We ran GGA-PBEsol on ZrHfN2 (space group P-6m2) and found that its compression modulus is 272 GPa.
When zinc blende beryllium monosulfide (ε_[111] = -3%, uniaxial) is calculated with GGA-PBEsol, the compression modulus is 105 GPa. Measurements on unstrained BeS (F-43m) find a bulk modulus of 105 GPa.
We ran GGA-PBEsol on GaBAs₂ (space group R3m, rhombohedral) ((0001)-plane biaxial strain: -1.5%) and found that its compression modulus is 101 GPa.
We ran PET-OMAD-S (machine-learned potential) on pyrite-type OsS2 (space group Pa-3) and found that its compression modulus is 197 GPa.